Calculated properties

Task: estimate the vdW-DF3-opt2 result for HfTe5 in Cmcm.
Answer: density 6.84 g/cm³, energy above competing phases -1 meV/atom and states at Fermi level 0.08 per eV per atom
When it is measured, the density is 6.858 g/cm³ (X-ray lattice constants).

Task: estimate the Boltzmann equation in r²SCAN result for GeSnTe₂ in Cm, no. 8 (temperature: 300).
Answer: mean lattice thermal conductivity at 300 K by the Boltzmann equation in r2SCAN 1.60 W/(m K), lattice thermal conductivity in its worst direction at 300 K by the Boltzmann equation in r2SCAN 1.00 W/(m K), ratio of the best direction's lattice thermal conductivity to the worst's at 300 K by the Boltzmann equation in r2SCAN 1.92, mean width of the phonons, as a share of their frequency, at 300 K by the Boltzmann equation in r2SCAN 2.63 % and share of the lattice thermal conductivity that is tunnelling between modes at 300 K by the Boltzmann equation in r2SCAN 6.24 %

Q: What does hybrid DFT (HSE06) give for HfWRe2N6 in C2221?
A: The calculated band gap is 0.54 eV.

Task: estimate the DFT (r2SCAN) result for AuCuSSe₃ in P2₁/m, no. 11.
Answer: volume 21.7 Å³ per atom

Q: What does Meep, on r²SCAN give for InNb₂O₆ in P4₂/mnm, no. 136?
A: The wire-grid extinction ratio at 248 nm is 39.8 dB and the wire-grid transmittance at 248 nm is 43 %.

Q: What does HSE06+D3 give for As₄Ga₂GeZn in I4̄2m, no. 121?
A: The net moment is 0.00 μB per atom.

Q: What does r²SCAN+rVV10 give for MgCdZnAs2 in P3m1?
A: The density is 5.42 g/cm³, the energy above competing phases is 24 meV/atom and the cohesive energy is 2.56 eV/atom.

Task: estimate the r²SCAN+rVV10 result for CoMoTe4 in P63/mmc.
Answer: energy of formation -0.21 eV per atom

Q: What does r²SCAN, with a whole hole give for ammonium bromide in P4̄3m, no. 215 (element: N, hole: whole)?
A: The first inflection of the N K edge with a whole hole is 405.1 eV, the first peak of the N K edge with a whole hole is 405.5 eV, the cross-section at the first peak of the N K edge with a whole hole is 7.723 Mb and the tallest peak of the N K edge with a whole hole is 405.5 eV.

Task: estimate the r²SCAN, for the best-conducting or the mean polarisation result for Se₂SnY₂ in P4/nmm, no. 129 (remark: above a zero of ε1 at 2.04 eV that is too damped to count).
Answer: energy of the lowest plasmon for the best-conducting or the mean polarisation 16.32 eV

Q: What does r²SCAN+rVV10 give for CrPt₂Se₂ in P2/c, no. 13?
A: The energy of formation is -0.17 eV per atom.

Task: estimate the Meep, on r²SCAN result for P₄TaV in C2/m, no. 12.
Answer: wire-grid extinction ratio at 365 nm 61.1 dB and wire-grid transmittance at 365 nm 57 %

Q: What does DFT (r2SCAN) give for IrLaPt₂Si in P4mm, no. 99?
A: The bulk modulus is 165 GPa.

Task: estimate the DFT (r2SCAN) result for Ag₇Al₃B₄Cd₃Ti in P3m1, no. 156.
Answer: energy of formation -0.17 eV per atom

Task: estimate the DFT (r2SCAN) result for O₄TaTi in Cmm2, no. 35 (remark: the magnetic order is undecided).
Answer: largest atomic moment 0.53 μB, magnetisation 0.10 T, size of the spin polarisation at Fermi level 78 % and lead of parallel spins over the best other order 0.0 meV per magnetic atom

Q: What does Boltzmann equation in r²SCAN give for MgMnO₆Te in P4₂nm, no. 102 (temperature: 300)?
A: The mean width of the phonons, as a share of their frequency, at 300 K by the Boltzmann equation in r2SCAN is 0.76 % and the share of the lattice thermal conductivity that is tunnelling between modes at 300 K by the Boltzmann equation in r2SCAN is 1.30 %.

Q: What does DFT (r2SCAN) give for Hf₂N₂O₃Zr in Cmcm, no. 63?
A: The energy of formation is -2.94 eV per atom.

Q: What does DFT (r2SCAN) give for MgNiZn in Cmcm?
A: The energy of formation is -0.14 eV per atom.

Task: estimate the hybrid DFT (HSE06) result for Ge₂HfN₄ in P4₁22, no. 91.
Answer: net moment 0.00 μB per atom

Task: estimate the DFT (r2SCAN) result for AlPRu₂ in P2₁, no. 4.
Answer: net moment 0.00 μB per atom

Task: estimate the DFT (r2SCAN) result for the (110) surface of OsS2 in Pnnm.
Answer: surface energy 1.49 J/m²

Q: What does hybrid DFT (HSE06) give for LiPdF5 in C2/c?
A: The calculated band gap is 2.28 eV.

Task: estimate the r²SCAN+rVV10 result for AsHgNaS₄ (103) in I4̄, no. 82.
Answer: surface energy 0.36 J/m²

Task: estimate the G0W0@r²SCAN result for Au₃Ti in Pmmn, no. 59 (start: r²SCAN).
Answer: lifetime of electrons at 2 eV by G0W0 1.5 fs, inelastic mean free path of electrons at 2 eV by G0W0 0.9 nm, lifetime of holes at 2 eV by G0W0 6.7 fs, inelastic mean free path of holes at 2 eV by G0W0 3.1 nm and inelastic mean free path of electrons at 5 eV by G0W0 0.8 nm

Q: What does r²SCAN+U give for Cu₅GeNa₁₀O₂₀Ti₄ in C2/m, no. 12 (remark: the magnetic order is undecided)?
A: The largest atomic moment is 0.69 μB, the magnetisation is 0.14 T and the lead of parallel spins over the best other order is 0.0 meV per magnetic atom.

Task: estimate the DFT (r2SCAN) result for Mo₂V (011̄2) in P3̄m1, no. 164.
Answer: work function 4.24 eV

Task: estimate the DFT (r2SCAN) result for ScRu4Ge4 in I4/mmm.
Answer: highest vibration at Γ, without the longitudinal shift 305 cm⁻¹ and lowest optical vibration -36 cm⁻¹

Task: estimate the DFT (r2SCAN) result for FeSi₄V in P6₂22, no. 180.
Answer: bulk modulus 177 GPa

Q: What does r²SCAN with independent particles and G0W0's gap, at 589 nm give for N₂O₃Ti₃ in Cmcm, no. 63?
A: The birefringence at 589 nm, if that lies below the direct gap is 0.387 and the refractive index at 589 nm, if that lies below the direct gap is 2.77.

Q: What does hybrid DFT (HSE06) give for wurtzite aluminium nitride (temperature: 300)?
A: The lattice thermal conductivity in its best direction at 300 K by the Boltzmann equation in HSE06 is 343.50 W/(m K), the mean lattice thermal conductivity with one isotope of each element at 300 K by the Boltzmann equation in HSE06 is 333.32 W/(m K), the share of the heat-carrying phonons' scattering that is by four-phonon collisions at 300 K by the Boltzmann equation in HSE06 is 2.1 %, the free path beyond which half of the heat is carried at 300 K by the Boltzmann equation in HSE06 is 259.9 nm, the lattice thermal conductivity along a at 300 K by the Boltzmann equation in HSE06 is 343.50 W/(m K) and the lattice thermal conductivity along b at 300 K by the Boltzmann equation in HSE06 is 343.50 W/(m K).
When AlN (P63mc) is measured, the thermal conductivity is 2.5 W/(cm K) (single crystal, 300 K, grown by sublimation).

Q: What does r²SCANh give for La4Ti3O12 in P31c?
A: The static permittivity is 53.9.

Q: What does DFT (r2SCAN) give for ReRu2GaGe4 in P-4n2?
A: The net moment is 0.00 μB per atom.